Calculated properties

Ti2Mo2C3 (space group C2/m, No. 12) by r2SCAN -> absorptive part of the interband relative permittivity at 3 eV 16, absorptive part of the interband relative permittivity at 5 eV 11
BaSn2Sb2 (space group I4/mmm, No. 139) by r²SCAN+rVV10 -> absorptive part of the interband relative permittivity at 0.5 eV 19, absorptive part of the interband relative permittivity at 0.75 eV 36, absorptive part of the interband relative permittivity at 1 eV 20, absorptive part of the interband relative permittivity at 1.25 eV 13, absorptive part of the interband relative permittivity at 1.5 eV 15, absorptive part of the interband relative permittivity at 2 eV 20
YIrIn2 (space group Cmcm, No. 63) by r2SCAN -> C44 47.8 GPa, C55 75.7 GPa, C66 28.4 GPa
HfTiMn (space group Imma, No. 74) by r2SCAN -> E_f -0.1 eV per atom
Sr6RhAu3 (space group P21/c) by r2SCAN -> Rh-site Vzz 1.04 ×10²¹ V/m², electric field gradient asymmetry η at the rhodium nucleus 0.77
ZnPt3O6 (space group Cmmm, No. 65) by r2SCAN -> calculated change in the smallest direct energy gap per unit volumetric strain -2.83 eV, incompressibility K 221 GPa
CaIr3Sn7 (space group R-3c) by r2SCAN -> absorptive part of the interband relative permittivity at 0.5 eV 23, absorptive part of the interband relative permittivity at 0.75 eV 18, absorptive part of the interband relative permittivity at 1 eV 24, absorptive part of the interband relative permittivity at 1.25 eV 23, absorptive part of the interband relative permittivity at 1.5 eV 23, absorptive part of the interband relative permittivity at 2 eV 23
CrCuAl2 (space group P4/mmm, No. 123) by r2SCAN -> real part of the dielectric constant at a wavelength of 633 nm 2.0, imaginary part of the dielectric function at 633 nm 20